Simulation summary

formula, theory, shortest bond from adsorbate H to surface Al [Å], shortest bond from adsorbate I to surface Al [Å], Al-C bond length within the adsorbate [Å], Al-H bond length within the adsorbate [Å], Al-I bond length within the adsorbate [Å]
AlH(CH3)2I on η2-CuAl(001) with mixed Al/Cu termination (cell axes ordered b < c < a), rev-vdW-DF2, 1.68, 2.79, 1.96, 1.70, 2.71